DFT results

Formula  Theory  Remark  Enthalpy of activation at 298 K (singlet pathway, from separated reactants) [kJ/mol]
gas-phase protolysis Mo((CH3)3CN)2(N(CH3)2)2 + CH3OH → Mo((CH3)3CN)2(N(CH3)2)(CH3O) + HN(CH3)2  PBE0-D3(BJ)//ωB97X-D3(BJ)  the same calculation in ωB97M-V missed its lab check on activation energies  0.6